formula	case	theory	remark	log10 of the Eyring rate constant per bond (s⁻¹) at 80 °C and 1 M etchant
reaction SiHF2-SiH3 + HF2⁻ (Si-Si cleavage, aqueous, Si cluster model)	associative attack at 1 molar etchant, with 3 more water molecules included explicitly	PBE0-D3(BJ)/SMD//B3LYP-D4	this method missed its lab check; the change with temperature is unreliable	1.7